formula; space group; system; method; remark; result
Mo3Al; Pm-3n; Y migration by the vacancy mechanism, on Mo's site, paired with a vacancy of Mo; r2SCAN; -; "Bader charge on Y in the most stable configuration 1.41 e; magnetic moment of the yttrium atom in the minimum-energy configuration 0 μB; defect relaxation volume in the ground state 4.2 Å^3; shortest Y-Al distance in the lowest-energy state 2.72 Å; shortest Y-Mo distance in the lowest-energy state 2.93 Å"
a-InGaZnO (In:Ga:Zn = 3:1:2); -; "In atom (neighbours O at 2.05, 2.06, 2.13, 2.17 and 2.20 Å; nearest metal In at 3.38 Å; 5.12 Å from the defect) at an O vacancy with one H 2.7 Å away (charge 0; as H on metal; the missing O was bonded to 1 In, 1 Ga and 2 Zn; the metals nearest to the vacant site are Ga at 1.7 Å, In at 2.0 Å, Zn at 2.8 Å, Zn at 3.0 Å and Zn at 3.0 Å)"; HSE06 on r2SCAN geometries; "not checked against measurements; a learned potential made the glass; it may ionize in a larger cell; this method's Ga and In couplings were 30 to 70% too small in two measured radicals; the isotropic part lacks core polarization; this form is never the stable one in HSE06"; "¹¹⁵In isotropic hyperfine coupling constant 96.0 MHz; weakest principal hyperfine coupling to the indium-115 nucleus 93.0 MHz; ¹¹⁵In hyperfine coupling tensor principal component (intermediate in magnitude) 93.0 MHz; principal hyperfine parameter Aii of ¹¹⁵In (largest in magnitude) 102 MHz"
a-InGaZnO (In:Ga:Zn = 1:2:1); -; without defects; LAK on r2SCAN geometries; "such values missed their lab check, which had only other elements; a learned potential made the glass"; "¹¹⁵In C_Q magnitude averaged over sites and over 8 quenched models 210 MHz; lowest per-sample mean magnitude of the ¹¹⁵In nuclear quadrupole coupling constant C_Q across 8 quenched samples 193 MHz; upper end of the range of mean ¹¹⁵In C_Q magnitudes across 8 quenched samples 238 MHz; 1σ dispersion of the mean absolute C_Q(¹¹⁵In) over 8 quenched samples 16 MHz"
glassy HfOF2; -; reaction Hf(PMe3)2* + 4 F* → Hf vacancy + HfF4(PMe3)2(g) at a top Hf atom (originally bonded to 6 F), 1.39 nm^2 surface supercell; ωB97M-V//r2SCAN+rVV10; "not checked against measurements; a state may be metastable; one site of one small amorphous model"; energy change on desorption of the etch product 3.79 eV
wurtzite AlN:Si with 6.25% cation-site substitution and 2.08% of cation sites vacant for charge compensation; -; +3% biaxially strained (0001) film, disorder represented by a single Al44Si3N48 SQS, concerted polarization flip through the flat-layered hexagonal structure; r2SCAN; "the same calculation in r2SCAN+rVV10 missed its lab check; real films switch at far lower fields"; "intrinsic Ec from the steepest slope of the path (forward) 24.2 MV/cm; homogeneous-switching coercive field from the path's steepest slope, backward 24.3 MV/cm"
CH3CH2CH2CH3/RuAl(110) with mixed Al/Ru termination; -; -; r2SCAN+rVV10//rev-vdW-DF2; "the same calculation in rev-vdW-DF2 missed its lab check on binding energies; the slab's lower magnetic state isn't used"; "adsorption Gibbs free energy ΔG_ads(T, p) at T = 200 °C and p = 10 Pa, harmonic approximation 0.38 eV; adsorption Gibbs free energy ΔG_ads(T, p) at T = 300 °C and p = 10 Pa, harmonic approximation 0.61 eV; adsorption Gibbs free energy ΔG_ads(T, p) at T = 400 °C and p = 10 Pa, harmonic approximation 0.84 eV"
Ir; Fm-3m, No. 225; cleavage fracture on a (111) plane decorated with Ti_Ir substitutional defects, Γ_Ti = 3.91 nm⁻² (1 per 4 primitive 2D cells), cell charge q = 0, cleaved between atomic planes spaced by 2.22 Å; PBEsol on rescaled r2SCAN geometries; the same calculation in r2SCAN missed its lab check; "change in relaxed cleavage energy per titanium atom (energy of segregation from the crystal to the cleaved surface, negative means embrittlement) 0.39 eV; relative change in relaxed work of separation with respect to the pure crystal 4.6 %"
a shorted capacitor of polar (Pca21) Hf0.5Zr0.5O2 (001) between Mo(110) electrodes; -; 8 cation planes thick, ordered alloy, bcc Mo strained to fit the film, abrupt single-domain model, polarization counted from cubic fluorite, with Hf in place of all the outermost cations at its top interface; PBEsol on r2SCAN+rVV10 geometries; "not checked against measurements; such voltages were far off in lab checks, mostly with the wrong sign"; internal bias voltage at zero displacement field (top minus bottom electron barrier height) -0.06 V
monoclinic ZrO2; -; (La_Zr–Ta_Zr) defect complex, charge +1, spin 1/2, about C1 symmetry, nucleus: Zr with 7 O at 2.01 to 2.38 Å, 2.22 Å from the atom with the most spin; HSE06; "hardly checked against measurements for such a metal; a lower, rearranged state exists; the isotropic part is numerically unsure by about 3 MHz; the isotropic part lacks core polarization"; ⁹¹Zr isotropic hyperfine coupling constant 2.04 MHz
fragmentation of surface-bound Mo(NH)(PF3)3 into surface-bound Mo(NH)(PF3)2 and PF3 on the (001) face of beta-Mo2N terminated by molybdenum and nitrogen; -; -; rev-vdW-DF2; this method puts whole depositions too far uphill; reaction energy E_rxn, non-interacting separate adsorbates -0.05 eV
hexagonal GaN; -; (Vac_Ga–F_i) defect complex, μ_tot(q = +1) = 1 μB, μ_tot(q = 0) = 2 μB; HSE06; "the spin is unsure; may be a broken-symmetry spin state; the same atoms are lower as another defect; other motions may carry the capture; such barriers missed their lab check, and real ones can be far lower"; activation barrier for capture of an electron at charge +1, Marcus model 1.09 eV
reaction Hf(CH3O)(MeCp)2(CH3)(NH2)* → Hf(CH3O)(MeCp)2(CH3)* + NH2* on Hf/N-terminated HfN(100); -; -; harmonic transition-state theory on RPBE//rev-vdW-DF2; -; "base-10 logarithm of the forward reaction rate constant in s⁻¹ at 200 °C 3.5; base-10 logarithm of the forward reaction rate constant in s⁻¹ at 300 °C 5.1; base-10 logarithm of the forward reaction rate constant in s⁻¹ at 400 °C 6.2; log10(k_rev/s⁻¹) at 300 °C, per site at unit coverages 4.1"
unsupported monolayer h-BN; -; one impact of a neutral 25 eV Ar atom, incident along the normal, aimed at a point 0.1 Å from the middle of the widest gap between the top atoms, on a line that passes 1.35 Å from N at the top and 1.38 Å from B at the top, slab at 0 K, depths below the host's highest atom, negative above it; r2SCAN molecular dynamics; one trajectory, not a mean; "nearest-neighbor distance dNN of the projectile at 75.9 fs 3.29 Å; nearest-neighbor distance dNN of the projectile at 100.5 fs 3.43 Å"
aqueous cleavage of the B-O bond of [BF3-OSiH3]⁻ (a cluster model of borosilicate glass) by water (helped by H3PO4); -; explicit solvation by 3 extra waters, 1 molar etchant, direct channel, not via an adduct; ωB97M-V/C-PCM//B3LYP-D4; "this method missed its lab check; the change with temperature is unreliable"; "common logarithm of the transition-state theory (TST) rate per bond per second in 1 molar etchant at 80 °C -7.0; common logarithm of the transition-state theory (TST) rate per bond per second in 1 molar etchant at 160 °C -4.8"
the reaction SiHI3* → SiI3* + H* on Si-terminated HfSi(210) (axes b < c < a); -; -; RPBE//rev-vdW-DF2; "an adsorbate has partly split; it probably has a faster way to split; only an estimate, as no saddle converged; further bonds break past the saddle"; reaction barrier measured from the adsorbed reactant 0.85 eV
dangling bond on an N atom bonded to three Ga, near Si3N4/polar-GaN interfaces; -; 0.9 Å into the GaN from interface 2, the N face, (000-1), of GaN against Si3N4, total charge 0, reaction: N• + H2 → N-H + H; r2SCAN; "one path at one site in one model; an end point may not be fully relaxed; not checked against measurements"; reaction energy for infinitely separated reactants and products -0.16 eV
(101) surface of α-cristobalite SiO2 with 4.9 Q³ silanols/nm²; -; "band of the Si-O stretch of OH bonded to Si (mixed with the motion of the slab's own bonds; the lower in wavenumber of 2 such; one mode per cell) at the reacting site after the step O-Hf(C5H5)(NMe2)2* → O-HfH(C5H5)(NMe2)* + MeN=CH2 (earlier: HfCp(NMe2)3 binds at O-H and loses NMe2 as HNMe2), supercell cross-section 1.6 nm²"; PBEsol; "such values missed their lab check in r2SCAN+rVV10; the product may have lower forms"; vibrational frequency in the harmonic approximation 897 cm-1
amorphous In-Ga-Zn oxide (In:Ga:Zn = 2:3:1); -; "In atom (bonded to 6 O; 3.71 Å from the defect) at an O vacancy (charge 0; the missing O was bonded to 1 In and 2 Ga; nearest metals In at 1.6 Å, Ga at 1.8 Å, Ga at 2.1 Å, In at 2.9 Å and In at 3.6 Å)"; HSE06 on r2SCAN geometries; "such values missed their lab check, which had only other elements; a learned potential made the glass"; ¹¹⁵In C_Q -191 MHz
zinc-blende GaP; F-43m; interstitial P, net spin 0 μB at charge +1 and 1 μB at charge 0, in a metastable form at charge +1; HSE06; such values missed their lab check; "reorganisation energy λ for q = +1, starting at the q = 0 equilibrium geometry 0.25 eV; Huang–Rhys factor S for relaxation in charge state +1 from the geometry of charge state 0 25; effective harmonic phonon energy of the q = +1 potential energy curve in the +1/0 configuration coordinate diagram 9 meV; reorganisation energy λ for q = 0, starting at the q = +1 equilibrium geometry 0.26 eV; Huang–Rhys factor S for relaxation in charge state 0 from the geometry of charge state +1 19; effective harmonic phonon energy of the q = 0 potential energy curve in the +1/0 configuration coordinate diagram 13 meV"
clean (-111)-oriented monoclinic HfO2 surface; -; "F atom (in F3S; bonded to S, and to Hf of the surface; F-S 1.86 Å, F-surface Hf 2.26 Å) of reacted SF4 (split into F3S (on Hf and O) and F (on Hf)), coverage 0.76 × 10¹⁴ cm⁻²"; r2SCAN+rVV10; other products may be lower; height h above the top non-H atom of the adsorbate-free slab 1.1 Å
Si2N2O; Cmc21, No. 36; (Al_Si–P_Si) defect complex, charge +1, spin 1/2, about C1 symmetry, nucleus: P with 1 O at 1.52 Å and 3 N at 1.64 to 1.65 Å, part of the defect, 4.05 Å from the atom with the most spin; HSE06; -; Voronoi spin population of the atom 0.000 electrons
dangling bond of C3≡Si• type near the SiO2 interface with both polar faces of 4H-SiC (model 3); -; 0.6 Å into the 4H-SiC from interface 1, the Si face, (0001), of 4H-SiC against SiO2, total charge 0, reaction: Si• + HF → Si-F + H; HSE06 + transition-state theory with a kT/h prefactor; "one path at one site in one model; the released atom ends up bonded, not free; not checked against measurements"; "lg(kf/s⁻¹), ZPE-corrected, at 125 °C 0.1; lg(kf/s⁻¹), ZPE-corrected, at 400 °C 5.6; log10 k_−1 (k_−1 in s⁻¹, reverse step, ZPE-corrected) at 125 °C -33.2; log10 k_−1 (k_−1 in s⁻¹, reverse step, ZPE-corrected) at 400 °C -14.1"
InP (110) surface, bare before adsorption, with 10.9 × 10¹⁴ I atoms/cm² adsorbed; -; reaction 1/2 I2(g) → I(surface), 1.47 nm^2 surface supercell; rev-vdW-DF2//r2SCAN+rVV10; "r2SCAN+rVV10 missed its lab check on metals; a rebuilt layer, which a real surface needn't reach"; "ΔEr averaged over coverage from 0 to this value -0.96 eV; mean energy of reaction for raising the coverage from 8.2 per nm² to this value -0.52 eV"
Ti5Si3; P63/mcm; dissolved V, rich limits set by the pure elements or spontaneous vacancies, ignoring other compounds; r2SCAN; not checked against measurements; "equilibrium Ea for interstitial diffusion from the ground-state site, Ti-rich 2.82 eV; equilibrium Ea for interstitial diffusion from the ground-state site, Si-rich 4.12 eV"